r2SCAN predicts that Mg5NbRh6 (space group Cmmm) has a Nb-4d N(EF) per eV per Nb atom of 0.54 and a Rh-4d N(EF) per eV per Rh atom of 0.42. r²SCAN+rVV10 predicts that rhombohedral Y3In3TiTe8 (space group R-3m, No. 166) has an Y-4d N(EF) per eV per Y atom of 0.076, an In-5s N(EF) per eV per In atom of 0.088, an In-5p N(EF) per eV per In atom of 0.018, a Ti-3d N(EF) per eV per Ti atom of 0.82, a Te-5s N(EF) per eV per Te atom of 0.003 and a Te-5p N(EF) per eV per Te atom of 0.056. r2SCAN gives hexagonal BaCu2Zn3 (space group P6/mmm, No. 191) a Ba-5d N(EF) per eV per Ba atom of 1.20, a Cu-3d N(EF) per eV per Cu atom of 0.11 and a Zn-3d N(EF) per eV per Zn atom of 0.009. r2SCAN predicts that WCr (space group Imma) has a W-5d N(EF) per eV per W atom of 0.21 and a Cr-3d N(EF) per eV per Cr atom of 0.30. r2SCAN gives hexagonal SrNbGe3 (space group P63/mmc, No. 194) a Sr-4d N(EF) per eV per Sr atom of 0.10, a Nb-4d N(EF) per eV per Nb atom of 0.62, a Ge-4s N(EF) per eV per Ge atom of 0.020 and a Ge-4p N(EF) per eV per Ge atom of 0.17. r²SCAN+rVV10 predicts that rhombohedral Rb2Ag3PaBr12 (space group R-3m, No. 166) has an Ag-4d N(EF) per eV per Ag atom of 0.10, a Pa-6d N(EF) per eV per Pa atom of 0.002, a Pa-5f N(EF) per eV per Pa atom of 0.011 and a Br-4p N(EF) per eV per Br atom of 0.058. r2SCAN predicts that orthorhombic LaMg3Ga2 (space group Immm, No. 71) has a La-5d N(EF) per eV per La atom of 0.44, a La-4f N(EF) per eV per La atom of 0.051, a Ga-4s N(EF) per eV per Ga atom of 0.017 and a Ga-4p N(EF) per eV per Ga atom of 0.23. r2SCAN predicts that Rh4Zn (space group I4/m) has a Rh-4d N(EF) per eV per Rh atom of 1.05 and a Zn-3d N(EF) per eV per Zn atom of 0.025. r2SCAN gives orthorhombic Pd6CuAl5 (space group Immm, No. 71) a Pd-4d N(EF) per eV per Pd atom of 0.23, a Cu-3d N(EF) per eV per Cu atom of 0.12 and an Al-3p N(EF) per eV per Al atom of 0.35. r2SCAN gives La2In2Sn (space group Cmcm) a La-5d N(EF) per eV per La atom of 0.79, a La-4f N(EF) per eV per La atom of 0.063, an In-5s N(EF) per eV per In atom of 0.021, an In-5p N(EF) per eV per In atom of 0.26, a Sn-5s N(EF) per eV per Sn atom of 0.005 and a Sn-5p N(EF) per eV per Sn atom of 0.14. r2SCAN gives MgNiIr2B (space group P4/mmm) a Ni-3d N(EF) per eV per Ni atom of 0.51, an Ir-5d N(EF) per eV per Ir atom of 0.42 and a B-2p N(EF) per eV per B atom of 0.042. r2SCAN gives NiAuZn4 (space group C2/m) a Ni-3d N(EF) per eV per Ni atom of 0.56, an Au-5d N(EF) per eV per Au atom of 0.066 and a Zn-3d N(EF) per eV per Zn atom of 0.007. r2SCAN predicts that orthorhombic MnCoAs (space group Pnma, No. 62) has a Mn-3d N(EF) per eV per Mn atom of 0.22, a Co-3d N(EF) per eV per Co atom of 0.41, an As-4s N(EF) per eV per As atom of 0.014 and an As-4p N(EF) per eV per As atom of 0.077. r2SCAN predicts that Ag3Pd3GaO8 (space group C2/m) has an Ag-4d N(EF) per eV per Ag atom of 0.010, a Pd-4d N(EF) per eV per Pd atom of 0.079, a Ga-4s N(EF) per eV per Ga atom of 0.00, a Ga-4p N(EF) per eV per Ga atom of 0.009 and an O-2p N(EF) per eV per O atom of 0.033. r2SCAN predicts that tetragonal LaPd6Zn (space group P4/mmm, No. 123) has a La-5d N(EF) per eV per La atom of 0.53, a La-4f N(EF) per eV per La atom of 0.039, a Pd-4d N(EF) per eV per Pd atom of 0.68 and a Zn-3d N(EF) per eV per Zn atom of 0.011. r2SCAN gives hexagonal NiAl6Si2 (space group P-62m, No. 189) a Ni-3d N(EF) per eV per Ni atom of 0.29, an Al-3p N(EF) per eV per Al atom of 0.21 and a Si-3p N(EF) per eV per Si atom of 0.17.